Simulation summary

La2AgIn3 (P3m1) (at 6 GPa) was studied in r²SCAN+SOC, where its D(E) averaged from about 0.2 eV below to about 0.2 eV above E_F equals 0.169 states/eV per atom.
Within DFT-LDA, BaLaZn2Si2 (P-3m1) (-2% biaxial strain in the (0001) plane) is found to have a D(E) averaged from about 0.2 eV below to about 0.2 eV above E_F of 0.626 states/eV per atom.
PbO2 (C2/m) (+3% uniaxial strain along [010]) was studied in LAK, where its D(E) averaged from about 0.2 eV below to about 0.2 eV above E_F equals 0.148 states/eV per atom.
ordered WSi0.75Ge0.25 (C2/m) was studied in HSE06 hybrid DFT, where its D(E) averaged from about 0.2 eV below to about 0.2 eV above E_F equals 0.441 states/eV per atom.
Y2ZrP3 (I4/mmm) (+1% (001) biaxial strain) was studied in rev-vdW-DF2, where its D(E) averaged from about 0.2 eV below to about 0.2 eV above E_F equals 0.270 states/eV per atom, its ΔE vs. the undeformed cell equals 3.424 meV/atom and its average in-plane stress (σ_xx + σ_yy)/2 (tensile > 0) equals 2.641 GPa.
Within r²SCAN+SOC, SrLaAg2Ga2 (P-3m1) is found to have a D(E) averaged from about 0.2 eV below to about 0.2 eV above E_F of 0.887 states/eV per atom.
Within r2SCAN meta-GGA, ZrNi2Si2 (I4/mmm) (fixed TaNi2Si2 cell) is found to have a D(E) averaged from about 0.2 eV below to about 0.2 eV above E_F of 0.677 states/eV per atom.
fluorite-type CoSi2 (applied [110]–[001] shear of +4.5%) was studied in GGA-PBEsol, where its D(E) averaged from about 0.2 eV below to about 0.2 eV above E_F equals 0.349 states/eV per atom, its average Fermi velocity equals 7.247 10⁵ m/s, its ΔE vs. the undeformed cell equals 7.906 meV/atom and its τ equals 4.308 GPa.